First-principles data

With SCAN0, we obtain for CrCu2S4 (space group No. 111) ((001) in-plane biaxial strain of -2%) a theoretical band gap of 2.00 eV. Calculations on BiAgSrBa (space group No. 216) ((111) in-plane biaxial strain of +3%) with GW (G₀W₀@r2SCAN) yield a theoretical band gap of 0.41 eV. Calculations on Zn6Ti2Sc (space group No. 191) (in the unit cell of ScZr2Zn6) with DFT-PBEsol yield a theoretical band gap of 0.00 eV. Calculations on Pd2YMg (space group No. 123) with HSEsol yield a theoretical band gap of 0.00 eV. With HISS+SOC, we obtain for Al3AgLa3Ge2 (space group No. 189) a theoretical band gap of 0.00 eV. With hybrid DFT (HSE06), we obtain for Ta4C2PS (space group P-6m2) a theoretical band gap of 0.00 eV. With hybrid DFT (HSE06), we obtain for PbSnHg2As4 (space group No. 121) (in the unit cell of Hg2SnGeAs4) a theoretical band gap of 0.00 eV. Calculations on Ti2Se (space group No. 194) (in the unit cell of Ti2S) with hybrid DFT (HSE06) yield a theoretical band gap of 0.00 eV.